Simulation summary

Q: What does RPBE give for the point defect Rh$_{Al}$ in Al$_2$Cu (#140) (remark: not checked against measurements)?
A: The formation energy relative to that of Rh's most stable site (extreme Cu-rich limit, where a native defect costs no energy) is 0.55 eV, the formation energy relative to that of Rh's most stable site (extreme Al-rich limit, where a native defect costs no energy) is 1.68 eV and the formation energy relative to that of Rh's most stable site (chemical potentials midway between their two extremes) is 1.12 eV.